Calculated properties

crystal	space group	theory	calculated VBM–CBM gap [eV]
CdSSeSr	R3m, no. 160	hybrid DFT (HSE06)	2.59
ordered Cd₀.₅Hg₀.₅S	R3m, no. 160	vdW-DF-C09	0.19